{"formula": "SnTi3O8", "sg": "C2/m, No. 12", "case": "+2.4% biaxial strain in the (001) plane, other dimensions held", "xc": "DFT-PBE", "computed energy band gap [eV]": 1.64}
{"formula": "Al2NP", "sg": "P-6m2, No. 187", "xc": "r2SCAN+rVV10", "computed energy band gap [eV]": 0.71}
{"formula": "cubic diamond (C)", "case": "-0.75% biaxial strain in the (111) plane", "xc": "GW (G0W0@PBE)", "computed energy band gap [eV]": 5.41, "measured": "unstrained C (diamond, Fd-3m): band gap 5.4 eV (300 K)"}
{"formula": "Ga3Sb2As", "sg": "I-4m2, No. 119", "xc": "revPBE", "computed energy band gap [eV]": 0.00}
{"formula": "ScAlN2", "sg": "R-3m", "case": "+2% biaxial strain in the (11-20) plane", "xc": "GW (G0W0@PBE)", "computed energy band gap [eV]": 2.05}
{"formula": "HfSrB4C4", "sg": "P4/m, No. 83", "xc": "DFT (r2SCAN)", "computed energy band gap [eV]": 0.00}
{"formula": "MgGeO2", "sg": "P4mm, No. 99", "xc": "DFT (LDA)", "computed energy band gap [eV]": 1.02}
{"formula": "Bi3SbSTe5", "sg": "P1, No. 1", "case": "+2.25% shear strain between [010] and [100]", "xc": "HSE06@PBE", "computed energy band gap [eV]": 0.59}
{"formula": "TiTaN", "sg": "P4/nmm, No. 129", "case": "-0.5% biaxial strain in the (100) plane", "xc": "DFT-PBEsol", "computed energy band gap [eV]": 0.00}
{"formula": "PbSnSe2", "sg": "R-3m", "case": "+1.2% uniaxial strain along [11-20]", "xc": "HSE03+SOC", "remark": "doubtful: so small a gap may close between the k-points", "computed energy band gap [eV]": 0.06}
{"formula": "ordered Cd0.5Hg0.25Zn0.25S", "sg": "P3m1, No. 156", "xc": "DFT-PBEsol", "computed energy band gap [eV]": 0.58}
{"formula": "HfZrTi2O8", "sg": "C222", "case": "+4.5% biaxial strain in the (001) plane", "xc": "PW91", "computed energy band gap [eV]": 2.19}